Simulation summary

Crystal; Symmetry; Case; Functional; Remark; Energy relative to the I-42m ordering [meV/atom]
sodium zinc aluminum selenide NaZn2AlSe4; No. 1; -; r2SCANh; doubtful: it includes the strain energy of another functional's geometry; 26.99
lithium zinc scandium oxide LiZn2ScO4; No. 82; -; RPA@r2SCAN; -; 5.225
HgBeGe2As4; No. 39; -; DFT (PBEsol); -; 12.21
NaMg2InSe4; C2; -; DFT (PBEsol); -; 12.36
SnMg2SiN4; No. 82; -; DFT (PBEsol); -; -25.52
ordered Ir3Sn0.5Ge0.5; No. 132; -; vdW-DF-C09; doubtful: it includes the strain energy of another functional's geometry; 14.07
francium rubidium tantalum telluride FrRb2TaTe4; No. 112; ordering with P222 symmetry, 33% of pairs unlike; sX-LDA; doubtful: it includes the strain energy of another functional's geometry; 6.237
YLu3Cu4C4; Cmmm; -; GAM; doubtful: it includes the strain energy of another functional's geometry; 0.166
zinc indium tin antimonide ZnIn2SnSb4; No. 25; -; DFT (PBEsol); -; 15.89
copper cadmium tin telluride Cu2CdSnTe4; No. 39; -; rev-vdW-DF2; doubtful: it includes the strain energy of another functional's geometry; 39.60
In4PAsSb2; No. 39; -; HSE06 hybrid DFT; doubtful: it includes the strain energy of another functional's geometry; -14.90
Cd4AsSe2I; No. 5; -; r2SCAN meta-GGA; -; -4.102
copper zinc zirconium selenide Cu2ZnZrSe4; No. 5; -; PET-OMat-S (machine-learned potential); -; 0.021
SnGa4Sb2Te; No. 8; -; mBEEF; doubtful: it includes the strain energy of another functional's geometry; 30.59
Ni3GeSe4; No. 7; -; HSE06 hybrid DFT; doubtful: it includes the strain energy of another functional's geometry; 19.28
CdCu2GeSe4; No. 5; -; SevenNet-l3i5 (machine-learned potential); -; 9.196